Computed values

formula; symmetry; system; method; remark; formation energy [eV/atom]
RuCo₅; P6̄2m; -; DFT-PBEsol; -; 0.1
In₄GaNAs₄; I4̄; -; DFT-HSE06; -; -0.2
TaAu; P4/nmm; superlattice with a 2 + 2 repeat; rMS-RPBEl; -; -0.1
Co₅Al₃; Im3̄m; -; DFT-PBEsol; -; -0.4
LuZrGe; P4/nmm; -; r2SCAN+D3(BJ)-ATM; -; -0.8
ZnSiBi2; I-42d; -; vdW-DF-cx; doubtful: it includes the strain energy of another functional's geometry; 0.3
AsOBr; P4/nmm; -; DFT (LDA); doubtful: it includes the strain energy of another functional's geometry; -1.0
Cd3Hg2SeTe4; R3m; -; DFT-r2SCAN; -; -0.4
Ti₂VC; P6₃/mmc; -; DFT-PBEsol; -; -0.3
CaAg₂Se₂; I4/mmm; -; RPA@r2SCAN; -; -0.8
TaNb₃Au; Cmmm; -; DFT-HSE06; -; -0.1
IrAlS; Pmn2₁; -; DFT-r2SCAN; -; -0.6
Ba₄SbBr₅; Immm; -; DFT (LDA); doubtful: it includes the strain energy of another functional's geometry; -2.1
Sc3TaN4; Cmmm; -; DFT-PBEsol; -; -1.9
In₂Ga₃N₄Sb; R3m; -; DFT-r2SCAN; -; -0.1
Ag2ZnSiS4; Pc; -; PET-OMAD-S (machine-learned potential); -; -0.5
MgLa2Zn; P4/mmm; -; DFT-HSE06; -; -0.3
KNa₅H₄F₂; Cm; -; DFT (LDA); -; -1.1
MgZn₇S₂O₆; P3m1; -; DFT-PBEsol; -; -1.4
Au2AsPO8; C2; -; vdW-DF2; doubtful: it relaxed to a cell whose proportions differ from the given one's by over 8%; -1.1
hafnium(IV) sulfide; Fd3̄m; -; DFT-PBEsol; -; -1.6
TaNb₂C₃; P4/nmm; -; MS-PBEl; doubtful: it includes the strain energy of another functional's geometry; -0.6
Sc₆Sn₂O; Fm3̄m; -; mBEEF; -; -1.1
LiBaAgVSe₄; I4̄; -; vdW-DF-cx; doubtful: it includes the strain energy of another functional's geometry; -1.0